Calculated properties

crystal & space group & method & remark & result \\
\hline
Ag4SrF12 & Im-3m, #229 & r²SCAN & has imaginary modes; without LO-TO splitting & highest zone-center phonon frequency 534 cm⁻¹ \\
K3SbTe3 & P213, #198 & r2SCAN+rVV10 and r2SCAN & - & elastic constant (C11) 24.9 GPa; elastic constant (C12) 7.4 GPa; elastic constant (C44) 6.9 GPa \\
SrSi6 & Cmcm & r²SCAN & - & rms displacement along one axis at 0 K (Sr) 0.046 Å; rms displacement along one axis at 0 K (Si) 0.052 Å \\
Au2CaF12 & C2, #5 & r²SCAN & signs depend on the cell's orientation & second-harmonic coefficient (d22) -0.14 pm/V; second-harmonic coefficient (d16) 0.09 pm/V; second-harmonic coefficient (d23) 0.07 pm/V; second-harmonic coefficient (d14) 0.04 pm/V \\